We ran r2SCAN+rVV10 on Sc substituting for Zr in ZrTiSe4 [P2/m] (1 in 4) and found that its average DOS within approximately ±0.4 eV of the Fermi level is 0.194 states/eV per atom.

We ran r2SCAN+SOC on a vanadium-for-Ti substitution in titanium sulfide (TiS) [P-6m2, no. 187] (1 of 18 replaced) and found that its average DOS within approximately ±0.4 eV of the Fermi level is 0.314 states/eV per atom.

When Hf substituting for Zr in CrTi2ZrN4 [P4/mmm] (1 in 4) is calculated with DFT (LDA), the average DOS within approximately ±0.4 eV of the Fermi level is 0.459 states/eV per atom, the electron spin polarization in an energy window around EF is 6.72 %, the M_tot per cell is 9.107 μB and the largest single-site spin moment (m_max) is 2.240 μB.

When a neutral missing C atom (VC) (next to 4 Nb and 2 Ta) in hafnium tantalum niobium carbide (HfTaNbC3) [P4mm, no. 99] (supercell size: 48 atoms) is calculated with DFT (r2SCAN), the average DOS within approximately ±0.4 eV of the Fermi level is 0.278 states/eV per atom.

When a neutral missing Mg atom (VMg) (next to 7 Ag and 1 Au) in Mg3AuAg2 intermetallic [P-3m1, no. 164] (supercell size: 36 atoms) is calculated with r2SCAN+SOC, the average DOS within approximately ±0.4 eV of the Fermi level is 0.272 states/eV per atom.

When a neutral missing Al atom (VAl) (next to 10 Al) in LaFeAl11 intermetallic [P-1, no. 2] (supercell size: 26 atoms) is calculated with DFT (r2SCAN), the average DOS within approximately ±0.4 eV of the Fermi level is 0.416 states/eV per atom.

We ran DFT-PBEsol on Bi3Se3O [P63/m] (remark: doubtful) and found that its average DOS within approximately ±0.4 eV of the Fermi level is 0.324 states/eV per atom.

When As substituting for Pd in Pd [Fm-3m] (1 in 27) is calculated with DFT-PBEsol, the average DOS within approximately ±0.4 eV of the Fermi level is 1.516 states/eV per atom.

We ran r2SCAN+rVV10 on a Mn-for-Ti substitution (MnTi) (14-fold site) in Ti3Co4Zn intermetallic [R-3m, no. 166] (1 of 12 replaced) and found that its average DOS within approximately ±0.4 eV of the Fermi level is 0.443 states/eV per atom, its electron spin polarization in an energy window around EF is 42.05 %, its M_tot per cell is 11.08 μB and its largest single-site spin moment (m_max) is 3.376 μB.

When tau-MnAl [P4/mmm] is calculated with DFT-PBEsol, the average DOS within approximately ±0.4 eV of the Fermi level is 0.595 states/eV per atom, the electron spin polarization in an energy window around EF is -40.15 % and the largest single-site spin moment (m_max) is 2.286 μB. Measurements on MnAl (τ, P4/mmm) find an ordered moment of 1.94 μB (for Mn).

When Sr2Ga3 [C2/c] is calculated with r2SCAN+D3(BJ), the average DOS within approximately ±0.4 eV of the Fermi level is 0.533 states/eV per atom.

When Sn2Si3C2Ge3 [I-4m2, no. 119] is calculated with hybrid DFT (HSE06) (remark: doubtful: the average over energy may be far from the value at the Fermi level itself, and can even change the other way), the average DOS within approximately ±0.4 eV of the Fermi level is 0.048 states/eV per atom.

We ran DFT-PBEsol on hafnium rhodium germanide (HfRhGe) [P31m, no. 157] and found that its average DOS within approximately ±0.4 eV of the Fermi level is 0.585 states/eV per atom.

We ran DFT (r2SCAN) on Ni2PO5 [Fddd, no. 70] and found that its average DOS within approximately ±0.4 eV of the Fermi level is 0.195 states/eV per atom and its largest single-site spin moment (m_max) is 1.433 μB.

When Zr substituting for Sr (8-fold site) in Sr5In3 [Fmmm] (1 in 20) is calculated with hybrid DFT (HSE06), the average DOS within approximately ±0.4 eV of the Fermi level is 0.784 states/eV per atom.

When hafnium tantalum niobium carbide (Hf3Ta2NbC6) [P-1, no. 2] is calculated with OFR2, the average DOS within approximately ±0.4 eV of the Fermi level is 0.278 states/eV per atom.